Computed values

With HSE, we obtain for the (110) surface plane of Au5Cu4Ge (P4/mmm) (4.4 Å thick film) a calculated bandgap of 0.0 eV.

Calculations on a substitutional hafnium impurity at the gallium site (Hf_Ga) in corundum-type gallia (25% Hf doping) with N12 (remark: doubtful) yield a net spin magnetic moment per cell of 0.138 μB and a largest on-site spin moment of 0.049 μB.

With r²SCAN, we obtain for SrCuW2O8 (P-1) a largest on-site spin moment of 0.682 μB.

Calculations on Mg2Al3GaO8 (Cm) with GGA-PBEsol yield a calculated bandgap of 3.9 eV.

Calculations on Zn substituting for Na (site 2 of 2) in KNa2BiBr6 (R3) (1 in 6) with N12 (remark: doubtful: the moment doesn't fit the electron count, so bands are partly filled on this k-mesh) yield a net spin magnetic moment per cell of 0.557 μB and a largest on-site spin moment of 0.144 μB.

With PET-OMat-S+D3(BJ) (machine-learned potential), we obtain for a substitutional bismuth impurity at the tin site (Bi_Sn) (site 3 of 3) in Sn4S4Se3Te (Cm) (1 out of 8) an energy of substitution of 0.8 eV.

With rev-vdW-DF2, we obtain for the (100) surface plane of β-tungsten diphosphide (4.7 Å thick film) an E_vac − EF of 4.8 eV.

With HSE12s, we obtain for the (10-10) surface plane of LaRu2NiGa4 (R-3m) (6.0 Å thick film) an average DOS within approximately ±0.2 eV of the Fermi level of 0.404 states/eV per atom.

Calculations on a neutral gallium antisite on the palladium site (Ga_Pd) in Y2Pt3PdGa2 (P3m1) (simulation box of 32 atoms) with r²SCAN yield an average DOS within approximately ±0.4 eV of the Fermi level of 0.444 states/eV per atom.

With BEEF-vdW, we obtain for Pt2Au (I4/mmm) (remark: doubtful: it includes the strain energy of another functional's geometry) an E_form of 0.1 eV/atom.

Calculations on GeSiO4 (Pmmm) with GW (G0W0@HSE06) yield a calculated bandgap of 6.7 eV.

With GGA-PBEsol, we obtain for a neutral oxygen vacancy defect (Vac_O) (site 7 of 8) in ZrTiGe2O8 (Cm) (simulation box of 36 atoms) a calculated maximum gap around the Fermi energy of 1.975 eV and a calculated electronic gap between occupied and empty levels of 1.975 eV.

With PET-MAD-S 1.6 (machine-learned potential), we obtain for Cs3SnSb3 (Cm) an atomic volume of 45 Å3/atom.

With r²SCAN, we obtain for a substitutional silver impurity at the platinum site (Ag_Pt) (site 1 of 3) in Na3Pt10Si5 (R32) (1 out of 20) an average DOS within approximately ±0.4 eV of the Fermi level of 0.285 states/eV per atom.

Calculations on LaAu6 (C2/c) with r2SCAN+SOC (remark: doubtful: it includes the strain energy of another functional's geometry) yield an E_form of -0.5 eV/atom.

Calculations on the (11-20) surface plane of Nb3CrAl2C2 (P3m1) (4.6 Å thick film) with HSE yield an average DOS within approximately ±0.2 eV of the Fermi level of 0.310 states/eV per atom.

Calculations on MgV4GaC2 (P-6m2) with PET-OMAD-S (machine-learned potential) yield an elastic tensor component C44 of 88.20 GPa, a ν (Hill average) of 0.237, a longitudinal wave speed cL in a polycrystal of 6.821 km/s, a speed of sound (shear waves, polycrystal) of 4.004 km/s and a Debye temperature from elastic constants of 574.0 K.

Calculations on Ge substituting for Mg in MgO2 (Pa-3) (1 in 16) with r²SCAN yield a lattice parameter along the a axis of 4.869 Å, a ⟨dNN⟩ (dopant site, 6-fold coordination) of 2.263 Å and a ΔV_atom/V_atom of 2.203 %.

Calculations on Co7Al (Fm-3m) with r²SCAN yield an average DOS within approximately ±0.4 eV of the Fermi level of 0.721 states/eV per atom, a spin polarization near the Fermi level of -59.21 % and a largest on-site spin moment of 1.911 μB.

With r2SCAN+SOC, we obtain for a neutral Ga-on-Al antisite in Sr5Ga2Al3Sn (P-6m2) (33-atom cell) an average DOS within approximately ±0.4 eV of the Fermi level of 0.328 states/eV per atom.

With r2SCAN+SOC, we obtain for a neutral In vacancy in Sc4InBiN2 (P-6m2) (32-atom cell, from the pure elements) (remark: doubtful: it includes the strain energy of another functional's geometry) a formation energy of 2.3 eV.

With HSE, we obtain for Al substituting for Ge (4-fold site) in Y2Co4GaGe3 (C222) (1 in 9) (remark: doubtful: the cells may differ in a second way, such as a distortion that only some of them made, so their differences needn't come from the stated change) an average DOS within approximately ±0.4 eV of the Fermi level of 0.373 states/eV per atom.

Calculations on a substitutional bismuth impurity at the lead site (Bi_Pb) in NaHgPbSb (F-43m) (25% Bi doping) with r2SCAN+rVV10 (remark: doubtful) yield a net spin magnetic moment per cell of 0.109 μB and a largest on-site spin moment of 0.010 μB.

With r²SCAN, we obtain for YWN3 (C2/c) an atomic volume of 15 Å3/atom.

Calculations on the (11-20) surface plane of KScS2 (R-3m) (5.7 Å thick film) with GGA-PBEsol yield an ionization potential of 4.4 eV.

Calculations on a neutral bismuth vacancy defect (Vac_Bi) in YBiO2F2 (P-4m2) (simulation box of 24 atoms) with r²SCAN yield a mean outward relaxation of the nearest neighbours around the defect of 0.218 Å and a greatest distance moved by any host atom of 0.453 Å.

With HISS, we obtain for a substitutional molybdenum impurity at the niobium site (Mo_Nb) in gallium niobate (P2/c) (1 out of 8) a calculated electronic gap between occupied and empty levels of 2.933 eV, a net spin magnetic moment per cell of 1 μB and a largest on-site spin moment of 0.581 μB.

With rev-vdW-DF2, we obtain for the (10-11) surface plane of RhPd4 (R-3m) (4.7 Å thick film) (remark: doubtful: it includes the strain energy of another functional's geometry) a surface energy of 2.1 J/m².

With HSEsol, we obtain for the (100) surface plane of AgCuAl2Te4 (I-42m) (15.2 Å thick film) an ionization potential of 5.7 eV.

With PET-MAD-S 1.6 (machine-learned potential), we obtain for LuCuSi (P63/mmc) an E_form of -0.7 eV/atom.

Calculations on a substitutional sulfur impurity at the oxygen site (S_O) (4-fold site) in potassium silver carbonate (Ibca) (1 out of 12) with DFT-LDA yield a calculated maximum gap around the Fermi energy of 2.181 eV and a calculated electronic gap between occupied and empty levels of 2.181 eV.

Calculations on the (111) surface of Cs2TcBr6 (Fm-3m) (12.1 Å film) with DFT-LDA yield an average DOS within approximately ±0.2 eV of the Fermi level of 1.541 states/eV per atom.